DFT results

crystal  theory  remark  reaction threshold energy from thermochemistry at 0 K [eV]
gas-phase ion-pair formation e⁻ + SiH3(iBu) → SiH3⁻ + iBu⁺ (rearranged) + e⁻  r2SCAN-D4//ωB97X-D3(BJ)  not checked against measurements  8.48